{"formula": "aluminum", "sg": "No. 166", "case": "(10-10) surface, d_slab = 10.7 Å", "xc": "HISS", "remark": "doubtful: it includes the strain energy of another functional's geometry", "surface energy per unit area [J/m^2]": 1.04, "lab value": "Al (Fm-3m): mean surface energy 1.08 J/m² (polycrystal)"}